Computed values

At the HSE06 with spin–orbit coupling level, AlAs/In0.3125Ga0.6875As0.75P0.25 on Al0.625Ga0.375As(001) shows a conduction band offset E_c(In0.3125Ga0.6875As0.75P0.25) − E_c(AlAs) of -0.275 eV, a valence band offset E_v(AlAs) − E_v(In0.3125Ga0.6875As0.75P0.25) of -0.554 eV, a computed energy gap of AlAs of 1.985 eV and a computed energy gap of In0.3125Ga0.6875As0.75P0.25 of 1.156 eV.
According to r2SCAN+rVV10, I4/mcm Mo5Si3(110) on P63mc BeO(11-20) has a shortest interatomic distance across the interface of 1.92 Å and an interfacial dipole shift of 1.18 eV.
At the r2SCAN+rVV10 with dielectric-dependent hybrid r2SCAN band edges level, a film of GaP(110) on cubic ZnS(110) (remark: this method missed its lab check) shows a conduction band offset E_c(GaP) − E_c(ZnS) of -0.30 eV.
At the r2SCAN+rVV10 level, CuGaTe2(103) covered by Mg(0001) shows a shortest interatomic distance across the interface of 2.59 Å and an interfacial dipole shift of -0.77 eV.
As measured, GaAs (F-43m) has an electronic permittivity of 10.86 (cubic). At the r²SCAN level, cubic GaAs (gallium arsenide) (space group F-43m) (remark: a coarse k-mesh leaves it low) shows an ion-clamped dielectric constant of 10.8.
According to r2SCAN+rVV10, CuZn(110)/Ca-terminated CaSnO3(010) has an interfacial distance of 2.52 Å.
According to r2SCAN+rVV10 with HSE06 band edges, Fe(100)/Cu2HgGeS4(001) (remark: this method failed a lab check: a barrier's change between two metals on one substrate) has a Schottky barrier height for electrons of 0.59 eV and a Schottky barrier height for holes of 0.49 eV.
According to r2SCAN+rVV10 with HSE06 band edges, TaB2(10-11)/Mg2PN3(100) (remark: this method failed a lab check: a barrier's change between two metals on one substrate) has a Schottky barrier height for electrons of 3.55 eV and a Schottky barrier height for holes of 1.60 eV.
According to HSE06, Zn replacing Al, Ga or In at the interface of In0.5Al0.5P grown on (001) In0.5Ga0.5P (areal density 1.55 × 10¹⁴ cm⁻²) has an interface segregation energy with respect to a bulk-like site in In0.5Ga0.5P of 0.03 eV, an interface segregation energy with respect to a bulk-like site in In0.5Al0.5P of -0.15 eV and a partition energy in In0.5Al0.5P relative to In0.5Ga0.5P of 0.18 eV.
At the r2SCAN+rVV10 with HSE06 band edges level, ZrSi(001)/SiC(110) [F-43m] (remark: this method failed a lab check: a barrier's change between two metals on one substrate) shows a Schottky barrier height for electrons of 0.60 eV and a Schottky barrier height for holes of 1.62 eV.
According to r2SCAN with HSE06 band edges, Nb3Pt on GaP(110) (remark: this method failed its lab check) has a Schottky barrier height for electrons of 1.21 eV and a Schottky barrier height for holes of 1.03 eV.
According to r2SCAN+rVV10 with HSE06 band edges, Pd(111)/ThO2(111) has a Schottky barrier height for electrons of 3.20 eV.
According to r2SCAN+rVV10 with HSE06 band edges, C2/m CuAl(10-1) on F-43m ZnS(110) (remark: this method failed a lab check: a barrier's change between two metals on one substrate) has a Schottky barrier height for electrons of 1.39 eV and a Schottky barrier height for holes of 2.01 eV.
At the r2SCAN+rVV10 with HSE06 band edges level, the PtSeTe/MoxW1−xTe2 (x = 0.25) vdW heterojunction (remark: this method failed a lab check: barrier for holes) shows a valence band offset E_v(Mo0.25W0.75Te2) − E_v(PtSeTe) of -0.066 eV.
At the r2SCAN with HSE06 band edges level, the SiGe(110)–LaRu2 interface (remark: this method failed its lab check) shows a Schottky barrier height for electrons of 0.60 eV and a Schottky barrier height for holes of 0.44 eV.
According to r²SCAN, the O-terminated diamond(001)–Nb4N5 interface has an interfacial energy of -3.43 J/m².
According to r2SCAN+rVV10 with HSE06 band edges, SrGa4(112)/CdTe(110) (remark: this method failed a lab check: a barrier's change between two metals on one substrate) has a Schottky barrier height for electrons of 0.56 eV and a Schottky barrier height for holes of 0.73 eV.
According to r2SCAN+rVV10, cubic HfO2(111) covered by Nb3Te(111) has a shortest interatomic distance across the interface of 2.11 Å and an interfacial dipole shift of 0.09 eV.
According to r2SCAN+rVV10, ZrOS(110) covered by Ta(110) (remark: this method failed a lab check: work of separation) has a separation work of 2.53 J/m².
At the r2SCAN with HSE06 band edges level, the CdS(10-10)–TaSi2 interface (remark: this method failed a lab check: a barrier's change between two contacts on one III–V crystal; this method failed a lab check: a barrier's change between two nitrides or other such compounds on Si or Ge) shows a Schottky barrier height for electrons of 0.11 eV and a Schottky barrier height for holes of 2.05 eV.
At the HSE06 with spin–orbit coupling level, the ZnS1−xSex (x = 0.625)/ZnxMg1−xSe (x = 0.75) interface, (001) orientation, at the in-plane lattice constant of Zn0.1875Mg0.8125S shows a conduction band offset E_c(Zn0.75Mg0.25Se) − E_c(ZnS0.375Se0.625) of -0.010 eV, a valence band offset E_v(ZnS0.375Se0.625) − E_v(Zn0.75Mg0.25Se) of -0.016 eV, a computed energy gap of ZnS0.375Se0.625 of 2.570 eV and a computed energy gap of Zn0.75Mg0.25Se of 2.544 eV.
According to r2SCAN+rVV10, CuInS2(101) covered by Cu2MgSiSe4(010) has a separation work of 0.49 J/m², a shortest interatomic distance across the interface of 2.27 Å and an interfacial dipole shift of -0.46 eV.
At the r2SCAN+rVV10 level, Ba3Nb2O8(0001) covered by Se(10-10) shows a separation work of 0.34 J/m², a shortest interatomic distance across the interface of 2.83 Å and an interfacial dipole shift of 1.09 eV.
According to HSE06 with spin–orbit coupling, the Ge/CdxMg1−xS (x = 0.1875) interface, (110) orientation, at the in-plane lattice constant of Ge has a valence band offset E_v(Ge) − E_v(Cd0.1875Mg0.8125S) of 2.874 eV, a computed energy gap of Ge of 0.716 eV and a computed energy gap of Cd0.1875Mg0.8125S of 3.899 eV.
At the r2SCAN+rVV10 level, KPrTe2(10-14) covered by Na(100) shows a shortest interatomic distance across the interface of 3.05 Å and an interfacial dipole shift of -0.52 eV.
According to HSE06 with r2SCAN's spin-orbit shift, BiOBr on Sb2Te2Se has a computed energy gap of Sb2Te2Se of 0.762 eV and a computed energy gap of BiOBr of 3.083 eV.
According to r²SCAN, CoSi2(001)/Si(001) interface with 1/2 ML of Co and S substituted for Si (areal density 0.84 × 10¹⁴ cm⁻²) (remark: another sort of site lies lower; the contact is strongly strained; an idealized interface; this method failed its lab check) has a segregation energy from bulk Si of -1.52 eV and an interface segregation energy with respect to a bulk-like site in CoSi2 of -0.89 eV.
At the a dielectric-dependent hybrid with spin–orbit coupling level, Sr0.5Ca0.5SnO3/YScO3 on KTaO3(001) (remark: this method failed a lab check: barrier for electrons) shows a conduction band offset E_c(YScO3) − E_c(Sr0.5Ca0.5SnO3) of 2.712 eV.
According to r2SCAN+rVV10, InGa3N4(010) [wurtzite (11-20)] covered by YAg(110) has a shortest interatomic distance across the interface of 2.16 Å and an interfacial dipole shift of -0.89 eV.
According to HSE06 with spin–orbit coupling, the In0.5Al0.5As0.75Sb0.25/InxGa1−xAs (x = 0.8125) interface, (110) orientation, at the in-plane lattice constant of InP has a conduction band offset E_c(In0.8125Ga0.1875As) − E_c(In0.5Al0.5As0.75Sb0.25) of -0.677 eV, a valence band offset E_v(In0.5Al0.5As0.75Sb0.25) − E_v(In0.8125Ga0.1875As) of -0.001 eV, a computed energy gap of In0.5Al0.5As0.75Sb0.25 of 1.139 eV and a computed energy gap of In0.8125Ga0.1875As of 0.460 eV.
According to r²SCAN, the amorphous Hf0.9Ca0.1O1.9/Si heterojunction (remark: a learned potential made the glass; this method failed its lab check) has a mass density of the insulator of 8.513 g cm⁻³ and an electronic dielectric constant of the gate insulator of 4.005.
At the r2SCAN+rVV10 level, Cr(110)/SrF2(111) (remark: this method failed a lab check: a work of adhesion's change between two substrates) shows an ideal work of separation (W_sep) of 0.63 J/m², a W_ad (capped at 2γ_metal) of 0.63 J/m² and a wetting angle of 143 °.